Simulation summary

crystal & space group & theory & result \\
\hline
Ru3Bi5 & P-3 & r2SCAN+rVV10 & volumetric mass density 10.22 g/cm3; ΔE vs. competing phases 61 meV per atom; cohesive energy 4.04 eV atom⁻¹; electronic DOS g(E$_F$) 0.42 per eV per atom \\
Cu$_3$SiO$_3$ & P1 & r²SCAN & volumetric mass density 4.95 g/cm3; ΔE vs. competing phases 82 meV per atom; cohesive energy 4.99 eV atom⁻¹; electronic DOS g(E$_F$) 0.12 per eV per atom \\
Cu$_2$KCl$_4$F & P$\bar{1}$ & r²SCAN & volumetric mass density 2.98 g/cm3; ΔE vs. competing phases 17 meV per atom; cohesive energy 3.17 eV atom⁻¹ \\
Fe-Zn-Ga compound Fe$_2$ZnGa$_4$ & I4/mmm & r²SCAN & volumetric mass density 7.33 g/cm3; ΔE vs. competing phases 138 meV per atom; cohesive energy 3.11 eV atom⁻¹; electronic DOS g(E$_F$) 0.38 per eV per atom \\